compound; case; theory; remark; result
OH-terminated amorphous SiO2 (4.1 OH nm⁻²); "reaction O-H* + MoCl5 → O-MoCl4* + HCl at a full inhibitor layer of butanoic acid (bound by nPrCOOH + OH* → C4H7O2* + H2O; 3.4 per nm²), 10 Pa gas pressure, 1.45 nm² cell"; transition-state theory on r²SCAN+rVV10; "not checked against measurements; an unconfirmed saddle; one patch of a glass that a learned potential made; the separated products may be too high; the slab has a lower form; with estimated vibrations"; "log10 of the net rate per site in s⁻¹, ignoring competing reactions (250 °C) -15.8; log10 of the net rate per site in s⁻¹, ignoring competing reactions (400 °C) -12.4; log10 of the net rate per site in s⁻¹, ignoring competing reactions (550 °C) -10.2"
bare W(110); "reaction SiH(NMe2)3 → Si(NMe2)3* + H* (SiH(NMe2)3 = tris(dimethylamino)silane) at a full inhibitor layer of aniline (bound by aniline → C6H6N* + ½ H2; 2.0 per nm²), less one molecule per cell,, 1.48 nm² cell, gas at 10 Pa"; transition-state theory on r²SCAN+rVV10; "not checked against measurements; from a constrained structure, not a true saddle; with estimated vibrations"; "log10 of the net rate per site in s⁻¹, ignoring competing reactions (150 °C) 4.3; log10 of the net rate per site in s⁻¹, ignoring competing reactions (250 °C) 4.3; log10 of the net rate per site in s⁻¹, ignoring competing reactions (350 °C) 4.2"
clean Mo(110); "reaction MoCp2H2 → C10H11Mo* + H* (by C-H scission; MoCp2H2 = bis(cyclopentadienyl)dihydridomolybdenum) at a full inhibitor layer of acetylacetone (enol) (bound by Hacac → C5H7O2* + ½ H2; 3.3 per nm²), less one molecule per cell,, 10 Pa gas pressure, 1.54 nm² cell"; transition-state theory on optB88-vdW//r²SCAN+rVV10; "not checked against measurements; assumes that the H is carried off; the top may be a constrained point on the way into the layer; with estimated vibrations"; "log10 of the net rate per site in s⁻¹, ignoring competing reactions (150 °C) -14.2; log10 of the net rate per site in s⁻¹, ignoring competing reactions (250 °C) -11.8; log10 of the net rate per site in s⁻¹, ignoring competing reactions (350 °C) -10.1"
OH-terminated amorphous Al2O3 (7.2 OH nm⁻²); "reaction Mo(CO)6 → Mo(CO)5* + CO at a full inhibitor layer of butanoic acid (bound by nPrCOOH + OH* → C4H7O2* + H2O; 4.5 per nm²), 10 Pa gas pressure, 1.11 nm² cell"; transition-state theory on HSE06-D3(BJ)//r²SCAN+rVV10; "not checked against measurements; a surface atom is drawn up, over an unknown barrier; from a constrained structure, not a true saddle; one patch of a glass that a learned potential made; the final products' energy is unknown; the slab has a lower form; with estimated vibrations"; "log10 of the net rate per site in s⁻¹, ignoring competing reactions (150 °C) -59.8; log10 of the net rate per site in s⁻¹, ignoring competing reactions (250 °C) -48.5; log10 of the net rate per site in s⁻¹, ignoring competing reactions (350 °C) -40.7"
OH-terminated amorphous HfO2 (6.7 OH nm⁻²); "reaction [C2H5O]* + Ru(EtCp)2 → EtCp* + [C2H5O]Ru(EtCp) (Ru(EtCp)2 = bis(ethylcyclopentadienyl)ruthenium) at a full inhibitor layer of ethanol (bound by EtOH + OH* → C2H5O* + H2O; 5.9 per nm²), less one molecule per cell,, 10 Pa gas pressure, 1.19 nm² cell"; transition-state theory on ωB97M-V//r²SCAN+rVV10; "not checked against measurements; from a constrained structure, not a true saddle; one patch of a glass that a learned potential made; the final products' energy is unknown; with estimated vibrations"; "log10 of the net rate per site in s⁻¹, ignoring competing reactions (150 °C) -59.5; log10 of the net rate per site in s⁻¹, ignoring competing reactions (250 °C) -48.5; log10 of the net rate per site in s⁻¹, ignoring competing reactions (350 °C) -41.0"
amorphous Si3N4 with 4.3 NH2 and 4.3 NH per 100 Å² of surface; reaction N-H* + Hf(NO3)4 → N-Hf(NO3)3* + HNO3, 10 Pa gas pressure, 1.16 nm² cell; transition-state theory on HSE06-D3(BJ)//r²SCAN+rVV10; "r2SCAN+rVV10 missed its lab check on sticking probabilities; crowded by its periodic images; its edge-sharing tetrahedra may be unusually reactive; one patch of a glass that a learned potential made; the slab has a lower form"; "log10 of the net rate per site in s⁻¹, ignoring competing reactions (150 °C) 0.2; log10 of the net rate per site in s⁻¹, ignoring competing reactions (250 °C) 2.5; log10 of the net rate per site in s⁻¹, ignoring competing reactions (350 °C) 2.4; log10 of the net rate per site in s⁻¹, ignoring competing reactions (450 °C) 1.6"
bare Ru(0001); "reaction Ru(EtCp)2 → C14H17Ru* + H* (by C-H scission; Ru(EtCp)2 = bis(ethylcyclopentadienyl)ruthenium) at a full inhibitor layer of 1-hexyne (bound by BuCCH → C6H9* + ½ H2; 6.3 per nm²), less one molecule per cell,, 1.57 nm² cell, gas at 10 Pa"; transition-state theory on r²SCAN+rVV10; "not checked against measurements; assumes that the H is carried off; with estimated vibrations"; "log10 of the net rate per site in s⁻¹, ignoring competing reactions (150 °C) -22.0; log10 of the net rate per site in s⁻¹, ignoring competing reactions (250 °C) -18.1; log10 of the net rate per site in s⁻¹, ignoring competing reactions (350 °C) -15.4"
bare Cu(111); "reaction MeSH → CH3S* + H* (by C-H scission; MeSH = methanethiol), 0.88 nm² cell, gas at 10 Pa"; transition-state theory on optB88-vdW//r²SCAN+rVV10; "r2SCAN+rVV10 missed its lab check on sticking probabilities; assumes that the H is carried off; with estimated vibrations"; "log10 of the net rate per site in s⁻¹, ignoring competing reactions (150 °C) -8.7; log10 of the net rate per site in s⁻¹, ignoring competing reactions (250 °C) -6.8; log10 of the net rate per site in s⁻¹, ignoring competing reactions (350 °C) -5.4; log10 of the net rate per site in s⁻¹, ignoring competing reactions (450 °C) -4.4"
bare (100) face of TiN; "reaction SiMe(NMe2)3 → C7H20N3Si* + H* (by C-H scission, with the H going to the surface's N; SiMe(NMe2)3 = tris(dimethylamino)(methyl)silane), 10 Pa gas pressure, 1.16 nm² cell"; transition-state theory on rev-vdW-DF2//r²SCAN+rVV10; "this method missed its lab check on sticking probabilities; the product can fall back, so it assumes a further step that takes 1 s; with estimated vibrations"; "log10 of the net rate per site in s⁻¹, ignoring competing reactions (150 °C) -18.2; log10 of the net rate per site in s⁻¹, ignoring competing reactions (250 °C) -18.3; log10 of the net rate per site in s⁻¹, ignoring competing reactions (350 °C) -18.3; log10 of the net rate per site in s⁻¹, ignoring competing reactions (450 °C) -18.3"
bare C54-TiSi2(001); "reaction [C2H5O]* + MoO2Cl2 → Cl* + [C2H5O]MoO2Cl at a full inhibitor layer of ethanol (bound by EtOH → C2H5O* + H*; 5.1 per nm²), 1.57 nm² cell, gas at 10 Pa"; transition-state theory on r²SCAN+rVV10; "not checked against measurements; from a constrained structure, not a true saddle; other bonds change too; the slab has a lower form; the top may be a constrained point on the way into the layer; with estimated vibrations"; "log10 of the net rate per site in s⁻¹, ignoring competing reactions (250 °C) 1.0; log10 of the net rate per site in s⁻¹, ignoring competing reactions (400 °C) 0.6; log10 of the net rate per site in s⁻¹, ignoring competing reactions (550 °C) 0.4"
Si(110), with one H on each top Si atom; reaction Si-H* + BCl3 → Si-BCl2* + HCl, 1.25 nm² cell, gas at 10 Pa; transition-state theory on r²SCAN+rVV10; "this method missed its lab check on sticking probabilities; with estimated vibrations"; "log10 of the net rate per site in s⁻¹, ignoring competing reactions (150 °C) -19.8; log10 of the net rate per site in s⁻¹, ignoring competing reactions (250 °C) -16.0; log10 of the net rate per site in s⁻¹, ignoring competing reactions (350 °C) -13.3; log10 of the net rate per site in s⁻¹, ignoring competing reactions (450 °C) -11.4"